Relaxed structures from a DFT study of Cu on Ga's site at the Ga core of the 30° Shockley partial in GaP (F-43m)

They can include metastable forms and reference structures, such as a clean host or a free molecule. Learned potentials proposed many of the starting structures, and made any amorphous part.

The defect in the dipole's cell (CuGa287P288), relaxed in r2SCAN:
576
Lattice="20.6184 -18.908 0.9328 19.5518 18.908 -0.8187 0 0 15.4207" pbc="T T T"
P 12.015 9.042 -0.34
Ga 27.621 9.829 -0.278
P 16.533 5.897 -0.171
Ga 25.437 6.675 -0.196
P 18.738 9.035 -0.156
P 25.41 9.031 -0.201
Ga 14.258 9.82 -0.223
Ga 20.965 9.817 -0.151
P 14.284 12.188 -0.201
P 21.069 2.741 -0.06
Ga 16.598 3.54 -0.106
Ga 23.283 3.53 -0.086
P 23.222 5.888 -0.142
Ga 18.764 6.675 -0.141
P 20.967 12.177 -0.12
Ga 16.526 12.97 -0.129
Ga 23.188 12.961 -0.147
P 23.21 15.32 -0.076
P 16.591 15.333 -0.05
Ga 18.834 16.138 -0.024
P 12.473 -0.443 0.141
P 18.966 -0.399 0.071
Ga 14.629 0.396 0.056
Ga 21.181 0.381 0.055
Ga 19.106 -2.758 0.181
Ga 25.817 -2.769 0.242
Ga 12.496 -2.81 0.277
P 28.161 -6.68 0.398
Ga 10.318 -6.059 0.447
P 30.42 -3.457 0.396
Ga 30.397 -5.853 0.487
P 10.347 -3.745 0.454
P 8.07 -6.738 0.568
Ga 5.863 -2.789 0.685
Ga 32.689 -2.735 0.81
P 5.906 -0.413 0.82
Ga 3.759 0.429 0.923
P 39.643 -0.402 1.052
Ga 37.445 0.413 1.106
P 4.06 2.774 1.149
P 32.91 -0.374 1.189
Ga 6.329 3.544 1.218
P 6.386 5.903 1.32
Ga 33.199 3.631 1.423
P 33.215 5.971 1.464
Ga 8.636 6.658 1.504
P 9.215 -0.603 1.613
P 10.987 2.695 1.627
P 30.976 2.916 1.62
Ga 28.758 6.733 1.608
P 28.745 9.076 1.629
Ga 10.89 9.849 1.563
Ga 13.214 3.529 1.736
P 13.162 5.891 1.662
P 26.559 5.907 1.725
Ga 15.4 6.677 1.742
P 15.385 9.04 1.718
Ga 24.298 9.813 1.735
P 17.723 2.748 1.846
P 24.403 2.746 1.846
Ga 26.603 3.548 1.777
P 19.883 5.889 1.795
Ga 22.105 6.672 1.785
P 22.078 9.031 1.773
Ga 17.62 9.821 1.769
P 17.635 12.184 1.8
P 24.294 12.17 1.762
Ga 19.866 12.971 1.818
P 28.921 -0.396 1.949
Ga 24.534 0.387 1.95
Ga 19.946 3.53 1.855
P 19.917 15.333 1.896
Ga 22.144 16.134 1.879
P 15.651 -0.4 2.037
P 22.327 -0.404 1.984
Ga 11.306 0.372 1.995
Ga 17.862 0.392 1.999
Ga 30.978 0.639 2.025
P 18.023 -16.128 2.106
Ga 20.247 -15.308 2.072
P 20.315 -12.95 2.138
P 22.559 -9.78 2.134
Ga 18.136 -9.037 2.141
P 20.229 -3.527 2.125
Ga 15.782 -2.76 2.135
Ga 22.455 -2.766 2.118
Ga 15.887 -12.162 2.202
Ga 22.547 -12.126 2.157
P 15.891 -9.811 2.229
P 18.074 -6.676 2.188
P 24.778 -6.702 2.232
Ga 20.303 -5.887 2.165
P 13.574 -3.561 2.221
P 26.977 -3.541 2.211
Ga 24.776 -9.077 2.276
Ga 13.617 -5.922 2.259
Ga 27.004 -5.911 2.299
Ga 9.191 -2.891 2.305
Ga 29.213 -2.741 2.263
P 29.279 -9.869 2.399
Ga 11.422 -9.072 2.365
P 11.406 -6.723 2.395
P 31.53 -6.675 2.448
Ga 6.957 -5.96 2.508
Ga 33.782 -5.922 2.649
P 6.974 -3.609 2.559
Ga 7.215 0.391 2.628
P 33.838 -3.554 2.725
Ga 36.104 -2.777 2.817
P 2.73 -0.405 2.855
Ga 0.535 0.417 2.907
P 36.331 -0.413 3.014
Ga 34.155 0.402 3.091
P 7.501 2.707 3.133
P 34.264 2.775 3.312
Ga 32.107 6.731 3.414
Ga 9.78 3.443 3.479
Ga 29.861 3.704 3.547
P 9.776 5.832 3.463
P 29.865 6.022 3.536
P 12.015 9.04 3.518
Ga 12.012 6.66 3.565
Ga 14.256 9.825 3.634
Ga 27.632 9.836 3.574
P 14.351 2.741 3.707
P 27.713 2.771 3.706
P 16.528 5.89 3.685
P 23.227 5.892 3.712
Ga 18.76 6.672 3.716
Ga 25.442 6.686 3.658
P 18.739 9.034 3.699
P 25.416 9.042 3.653
Ga 20.967 9.819 3.704
P 14.276 12.195 3.658
P 20.978 12.182 3.734
Ga 16.519 12.971 3.729
Ga 23.203 12.971 3.707
P 21.073 2.744 3.792
Ga 16.588 3.529 3.754
Ga 23.284 3.533 3.767
P 16.574 15.335 3.814
P 23.256 15.335 3.775
Ga 18.815 16.135 3.834
P 19.002 -0.395 3.922
P 25.61 -0.409 3.917
Ga 14.477 0.39 3.935
Ga 21.209 0.386 3.9
Ga 27.788 0.402 3.857
P 21.334 -16.126 3.995
Ga 23.575 -15.326 4.013
Ga 19.114 -2.753 4.039
P 12.232 -0.419 4.04
Ga 16.929 -15.327 4.051
P 16.976 -12.968 4.118
P 23.643 -12.97 4.091
Ga 19.205 -12.171 4.075
P 19.222 -9.815 4.096
Ga 21.472 -9.052 4.077
P 21.41 -6.685 4.113
Ga 16.961 -5.907 4.111
Ga 23.64 -5.918 4.139
P 23.589 -3.552 4.071
P 16.902 -3.547 4.061
Ga 12.443 -2.773 4.136
Ga 25.815 -2.766 4.105
Ga 25.885 -12.201 4.174
P 25.934 -9.838 4.207
Ga 14.775 -9.047 4.167
P 14.741 -6.694 4.172
P 12.554 -9.838 4.258
Ga 28.165 -9.059 4.307
P 28.168 -6.677 4.253
Ga 10.262 -5.901 4.311
Ga 30.406 -5.861 4.344
P 10.223 -3.511 4.324
P 30.434 -3.468 4.256
P 8.061 -6.719 4.423
Ga 5.935 -2.789 4.534
P 6.186 -0.423 4.63
Ga 32.714 -2.759 4.651
Ga 3.94 0.401 4.744
P 39.575 -0.403 4.92
Ga 30.966 0.637 4.935
P 33.019 -0.409 5.004
Ga 37.379 0.411 4.987
P 4.09 2.761 4.992
Ga 6.349 3.529 5.059
P 6.399 5.893 5.166
Ga 33.204 3.625 5.263
P 33.213 5.966 5.323
P 30.986 2.901 5.424
Ga 8.645 6.656 5.353
Ga 10.896 9.851 5.423
P 10.946 2.671 5.507
P 13.152 5.874 5.522
Ga 28.752 6.741 5.488
P 28.744 9.082 5.489
Ga 13.195 3.505 5.602
Ga 26.591 3.555 5.628
P 19.885 5.889 5.65
P 26.553 5.911 5.582
Ga 15.392 6.668 5.597
Ga 22.107 6.671 5.639
P 15.382 9.034 5.572
P 22.076 9.029 5.628
Ga 17.619 9.817 5.623
Ga 24.296 9.809 5.591
P 24.288 12.164 5.623
P 17.728 2.749 5.7
P 24.393 2.746 5.703
Ga 19.95 3.53 5.71
P 17.636 12.18 5.652
Ga 19.868 12.97 5.668
P 19.922 15.332 5.74
Ga 22.151 16.137 5.718
P 15.672 -0.405 5.835
P 29.021 -0.366 5.763
Ga 17.876 0.393 5.823
Ga 24.498 0.387 5.83
Ga 20.233 -15.328 5.935
P 22.301 -0.409 5.853
P 18.003 -16.133 5.968
P 20.297 -12.971 6.004
Ga 22.532 -12.181 6.019
Ga 18.111 -9.043 6.034
P 18.069 -6.684 6.045
Ga 20.298 -5.91 6.036
P 13.577 -3.567 6.043
P 20.23 -3.547 5.979
Ga 15.783 -2.764 5.975
Ga 22.452 -2.769 5.979
Ga 11.179 0.363 6.045
Ga 15.883 -12.17 6.061
P 15.88 -9.817 6.091
P 22.552 -9.823 6.053
Ga 24.789 -9.056 6.112
P 24.782 -6.688 6.087
Ga 13.621 -5.926 6.099
P 26.989 -3.529 6.066
Ga 29.228 -2.717 6.111
Ga 11.424 -9.076 6.186
P 11.409 -6.729 6.186
Ga 27.018 -5.902 6.155
P 29.288 -9.871 6.258
P 31.529 -6.674 6.31
Ga 6.95 -5.972 6.375
Ga 9.159 -2.889 6.373
Ga 33.776 -5.91 6.513
P 6.95 -3.626 6.452
P 33.82 -3.539 6.602
P 2.761 -0.401 6.642
Ga 36.084 -2.765 6.681
Ga 0.558 0.41 6.714
Ga 7.084 0.407 6.682
P 36.242 -0.396 6.897
Ga 34.034 0.439 7.024
P 7.465 2.733 7.01
P 9.158 -0.598 7.06
P 34.234 2.795 7.182
Ga 9.758 3.461 7.349
P 9.77 5.844 7.321
Ga 32.094 6.734 7.273
Ga 29.875 3.605 7.403
P 29.874 5.957 7.383
Ga 12.011 6.663 7.422
P 12.017 9.042 7.376
Ga 27.62 9.829 7.43
P 16.534 5.898 7.54
Ga 25.436 6.676 7.519
P 25.409 9.031 7.509
Ga 14.258 9.824 7.489
P 14.282 12.193 7.51
P 14.375 2.742 7.56
P 27.699 2.775 7.552
Ga 16.598 3.541 7.607
Ga 23.281 3.529 7.628
P 23.221 5.888 7.569
Ga 18.764 6.675 7.571
P 18.739 9.035 7.555
Ga 20.965 9.816 7.56
P 20.967 12.176 7.59
Ga 16.524 12.972 7.58
Ga 23.188 12.96 7.563
P 23.21 15.319 7.633
P 25.651 -0.401 7.747
Ga 27.85 0.425 7.666
P 21.068 2.74 7.651
P 16.587 15.335 7.658
Ga 18.83 16.137 7.684
P 21.342 -16.135 7.845
P 18.966 -0.403 7.783
Ga 14.629 0.396 7.768
Ga 21.179 0.38 7.767
Ga 16.91 -15.333 7.915
Ga 23.583 -15.34 7.858
P 23.646 -12.983 7.943
Ga 19.194 -12.188 7.945
P 23.592 -3.551 7.926
P 16.886 -3.545 7.917
Ga 19.106 -2.764 7.895
P 12.473 -0.443 7.852
P 16.965 -12.975 7.98
Ga 25.89 -12.213 8.019
P 19.205 -9.828 7.97
Ga 21.438 -9.053 7.985
Ga 14.758 -9.046 8.028
P 14.726 -6.689 8.029
P 21.414 -6.691 7.978
Ga 16.951 -5.907 7.973
Ga 23.645 -5.916 8.001
Ga 12.495 -2.809 7.987
Ga 25.819 -2.759 7.957
P 12.531 -9.821 8.114
P 25.916 -9.844 8.053
P 28.164 -6.679 8.112
P 30.423 -3.46 8.115
Ga 28.156 -9.061 8.157
Ga 10.317 -6.06 8.157
Ga 30.4 -5.852 8.202
P 10.347 -3.745 8.164
P 8.069 -6.739 8.277
Ga 5.864 -2.792 8.395
Ga 32.69 -2.706 8.53
P 5.908 -0.417 8.53
Ga 3.759 0.421 8.629
P 39.629 -0.403 8.754
Ga 37.424 0.405 8.81
P 32.857 -0.354 8.917
P 4.063 2.765 8.854
Ga 6.331 3.539 8.927
P 6.389 5.899 9.029
Ga 33.163 3.614 9.146
P 33.203 5.958 9.179
Ga 8.639 6.657 9.213
P 9.215 -0.604 9.324
P 10.988 2.694 9.338
P 30.953 2.885 9.321
Ga 28.756 6.732 9.323
P 28.742 9.076 9.337
Ga 10.889 9.852 9.277
Ga 13.214 3.529 9.448
P 13.163 5.891 9.374
P 26.558 5.903 9.437
P 15.385 9.041 9.429
Ga 24.299 9.812 9.447
Ga 26.606 3.542 9.501
P 19.884 5.888 9.507
Ga 15.4 6.678 9.452
Ga 22.107 6.671 9.498
P 22.078 9.03 9.484
Ga 17.62 9.822 9.479
P 17.634 12.185 9.51
P 24.293 12.169 9.473
Ga 19.865 12.972 9.528
P 28.884 -0.398 9.615
P 17.725 2.745 9.558
P 24.402 2.743 9.559
Ga 19.948 3.528 9.568
P 19.915 15.333 9.604
Ga 22.143 16.133 9.588
P 15.653 -0.401 9.748
P 22.319 -0.411 9.697
Ga 11.306 0.372 9.706
Ga 17.866 0.389 9.712
Ga 24.526 0.383 9.667
P 18.009 -16.138 9.818
Ga 20.238 -15.337 9.788
P 20.233 -3.555 9.832
Ga 15.782 -2.76 9.847
Ga 22.454 -2.772 9.837
P 20.298 -12.98 9.864
Ga 15.871 -12.175 9.923
Ga 22.534 -12.197 9.88
P 15.87 -9.822 9.945
P 22.544 -9.838 9.923
Ga 18.098 -9.047 9.908
P 18.068 -6.688 9.899
P 24.77 -6.7 9.948
Ga 20.298 -5.919 9.911
P 13.574 -3.561 9.931
P 26.967 -3.546 9.923
Ga 30.936 0.627 9.948
Ga 24.779 -9.066 9.971
Ga 13.616 -5.921 9.97
Ga 27.003 -5.913 10.013
Ga 9.191 -2.892 10.016
Ga 29.194 -2.723 9.964
P 29.276 -9.87 10.113
Ga 11.418 -9.073 10.072
P 11.405 -6.724 10.104
P 31.528 -6.673 10.163
Ga 6.957 -5.962 10.219
P 6.974 -3.611 10.27
Ga 7.214 0.389 10.338
Ga 33.779 -5.915 10.361
P 33.836 -3.549 10.438
Ga 36.102 -2.775 10.528
P 2.728 -0.407 10.562
Ga 0.53 0.409 10.613
P 36.334 -0.416 10.724
Ga 34.145 0.371 10.814
P 7.5 2.706 10.844
P 34.25 2.758 11.024
Ga 32.099 6.728 11.128
Ga 9.779 3.442 11.189
P 9.775 5.832 11.173
P 29.86 6.019 11.248
P 12.014 9.04 11.229
Ga 29.882 3.698 11.261
Ga 12.012 6.66 11.276
Ga 14.255 9.825 11.344
Ga 27.632 9.833 11.285
P 14.351 2.741 11.417
P 27.727 2.754 11.416
P 16.528 5.89 11.395
P 23.229 5.889 11.424
Ga 18.76 6.672 11.426
Ga 25.444 6.682 11.371
P 18.74 9.034 11.409
P 25.416 9.039 11.364
Ga 20.968 9.82 11.415
P 14.276 12.194 11.367
P 20.978 12.183 11.444
Ga 16.518 12.971 11.44
Ga 23.203 12.971 11.417
P 21.076 2.741 11.505
Ga 16.588 3.529 11.464
Ga 23.287 3.529 11.481
P 16.574 15.334 11.524
P 23.255 15.335 11.486
Ga 18.814 16.134 11.545
P 19.007 -0.407 11.633
P 25.605 -0.414 11.63
Ga 14.477 0.39 11.646
Ga 21.213 0.381 11.618
Ga 27.795 0.372 11.558
P 21.333 -16.137 11.709
Ga 23.577 -15.346 11.719
Ga 16.908 -15.338 11.765
P 16.965 -12.978 11.833
P 23.649 -12.998 11.799
Ga 19.193 -12.186 11.805
P 19.196 -9.829 11.833
Ga 16.959 -5.909 11.831
P 23.581 -3.564 11.786
P 16.902 -3.549 11.769
Ga 12.443 -2.773 11.847
Ga 19.119 -2.769 11.753
Ga 25.805 -2.77 11.817
P 12.233 -0.419 11.75
Ga 25.882 -12.204 11.877
P 25.904 -9.84 11.915
Ga 21.445 -9.084 11.89
Ga 14.756 -9.048 11.882
P 14.738 -6.694 11.88
P 21.403 -6.711 11.851
Ga 23.628 -5.931 11.869
P 12.542 -9.841 11.967
Ga 28.145 -9.058 12.014
P 28.16 -6.677 11.967
Ga 10.262 -5.902 12.021
P 10.222 -3.511 12.034
P 30.435 -3.452 11.959
P 8.062 -6.721 12.134
Ga 30.399 -5.846 12.053
Ga 5.935 -2.79 12.244
P 6.184 -0.424 12.34
Ga 32.725 -2.739 12.37
Ga 31.008 0.621 12.439
Ga 3.938 0.399 12.455
P 39.581 -0.405 12.632
Ga 37.386 0.408 12.694
P 4.09 2.758 12.705
P 33.061 -0.413 12.762
Ga 6.346 3.532 12.768
P 6.394 5.895 12.873
Ga 33.19 3.619 12.974
P 33.212 5.962 13.033
P 30.995 2.868 13.135
Ga 8.64 6.657 13.061
Ga 10.888 9.854 13.129
P 10.944 2.671 13.217
P 13.151 5.874 13.232
Ga 28.755 6.737 13.199
P 28.743 9.079 13.203
Ga 13.194 3.505 13.312
Ga 26.604 3.543 13.329
P 26.556 5.904 13.293
Ga 15.392 6.667 13.307
Ga 22.107 6.67 13.349
P 15.382 9.033 13.281
P 22.077 9.029 13.338
Ga 17.619 9.816 13.333
Ga 24.297 9.809 13.301
P 24.288 12.164 13.334
P 17.729 2.747 13.408
P 24.401 2.742 13.417
Ga 19.95 3.53 13.419
P 19.885 5.888 13.36
P 17.637 12.18 13.362
Ga 19.868 12.971 13.379
Ga 22.15 16.139 13.429
P 15.673 -0.405 13.544
P 29.071 -0.348 13.459
Ga 17.878 0.391 13.53
Ga 24.513 0.382 13.547
P 19.923 15.333 13.451
Ga 20.23 -15.326 13.646
P 22.31 -0.414 13.572
P 18.003 -16.135 13.676
P 20.305 -12.974 13.718
Ga 22.542 -12.173 13.715
P 20.229 -3.561 13.694
Ga 15.784 -2.765 13.686
Ga 22.448 -2.777 13.698
Ga 15.877 -12.169 13.777
P 22.498 -9.852 13.84
P 15.857 -9.819 13.798
Ga 18.085 -9.052 13.778
Ga 24.725 -9.086 13.834
P 18.063 -6.687 13.756
P 24.76 -6.709 13.812
Ga 13.621 -5.926 13.81
Ga 20.303 -5.936 13.803
P 13.577 -3.567 13.753
P 26.986 -3.535 13.773
Ga 29.22 -2.692 13.804
Ga 11.178 0.363 13.755
Ga 11.421 -9.075 13.898
P 11.408 -6.729 13.897
Ga 26.995 -5.91 13.868
P 29.278 -9.87 13.962
P 31.527 -6.67 14.016
Ga 6.951 -5.972 14.086
Ga 9.158 -2.888 14.084
Ga 33.777 -5.916 14.224
P 6.95 -3.625 14.163
P 33.829 -3.549 14.311
Ga 36.091 -2.765 14.395
P 2.762 -0.399 14.356
Ga 0.56 0.415 14.426
Ga 7.083 0.409 14.392
P 36.282 -0.4 14.621
Ga 34.087 0.439 14.71
P 7.462 2.736 14.721
P 9.156 -0.597 14.77
P 34.251 2.799 14.885
P 9.766 5.845 15.03
Ga 32.097 6.737 14.977
Ga 9.755 3.463 15.058
Ga 29.891 3.598 15.082
P 29.88 5.953 15.097
Ga 12.008 6.663 15.131
P 14.374 2.741 15.27
P 27.714 2.773 15.265
Ga 27.895 0.423 15.353
P 25.684 -0.405 15.468
P 21.344 -16.131 15.555
Ga 16.924 -15.318 15.623
Ga 23.584 -15.329 15.57
Ga 19.215 -12.118 15.641
P 19.275 -9.767 15.641
P 23.589 -3.567 15.638
P 16.886 -3.542 15.627
P 16.987 -12.957 15.685
P 23.644 -12.977 15.653
Ga 25.884 -12.208 15.729
Ga 14.756 -9.046 15.741
Cu 21.444 -9.049 15.698
P 21.379 -6.767 15.724
P 14.726 -6.687 15.74
Ga 23.589 -5.951 15.723
Ga 16.952 -5.906 15.683
P 12.529 -9.819 15.827
P 25.91 -9.842 15.762
Ga 28.145 -9.063 15.864
